First-principles data

crystal & space group & method & lowest zone-center optical phonon frequency (negative if imaginary) [cm⁻¹] \\
\hline
Mg2SnGeAs4 & I-4 & MACE-MPA-0 (machine-learned potential) & 59.96 \\